Computed values

DFT (r2SCAN) run on cubic Mn3Si (manganese silicide) (space group Fm-3m) finished: density = 7.12 g/cm³, cohesive energy = 3.79 eV/atom, states at Fermi level = 0.52 per eV per atom; vs experimental value: density = 6.72 g/cm³
r²SCAN+U run on cubic SrCu3Hf4O12 (strontium copper hafnium oxide) (space group Im-3) finished: density = 8.41 g/cm³, energy above competing phases = 40 meV/atom
DFT (r2SCAN) run on BaNb4O6 (space group P4/mmm) finished: density = 6.96 g/cm³, energy above competing phases = -3 meV/atom, cohesive energy = 6.74 eV/atom, states at Fermi level = 0.21 per eV per atom
r²SCAN+U run on tetragonal BaV4O9 (barium vanadium oxide) (space group P4/n) finished: density = 3.91 g/cm³, energy above competing phases = 32 meV/atom